Simulation summary

We ran HSE06 ΔSCF on an added P atom (bonded to 1 O at 1.65 Å and 2 Si at 2.30 to 2.31 Å; 0.5 Å into the Si from the interface) at a Si dangling bond (backed by two Si and one O) with P in place of the Si (charge 0; 0.5 Å into the Si from the interface) in a stack of Al2O3 on Si(001) (remark: atoms' shifts narrowly missed their lab check; one small model of the interface) and found that its P 2p3/2 peak position in binding energy (zero at the Si VBM, one-point experimental calibration) is 129.56 eV.